Ac₂CrH₆ (Fm3̄m, #225) by r2SCAN → ΔEf -0.4 eV/atom
Sr2CrF6 (Immm) by r²SCAN+U → ΔEf -3.6 eV/atom
TeClF5 (P-1) by r²SCAN+rVV10 → ΔEf -1.9 eV/atom
LiCo2BS4 (Pmn21) by r2SCAN → ΔEf -0.7 eV/atom
CsZnSb (P4/nmm, #129) by PBE → ΔEf -0.3 eV/atom
La₂MnSiN₄ (P222₁, #17) by r2SCAN → ΔEf -1.1 eV/atom
cesium arsenide (Cs₃As) (P6₃/m, #176) by r²SCAN+rVV10 → ΔEf -0.4 eV/atom
BaAs₂O₆ (P3̄1m, #162) by r²SCAN+rVV10 → ΔEf -2.0 eV/atom
Li₃PaSe₄ (I4/mmm, #139) by r²SCAN+rVV10 → ΔEf -1.5 eV/atom
Fe3GaO6 (Pc) by r2SCAN → ΔEf -1.8 eV/atom
Na2W3O10 (I4/mmm) by r2SCAN → ΔEf -2.3 eV/atom
Sr₁₃Cu₂S₅ (P3m1, #156), spin-unpolarized by r2SCAN → ΔEf -1.2 eV/atom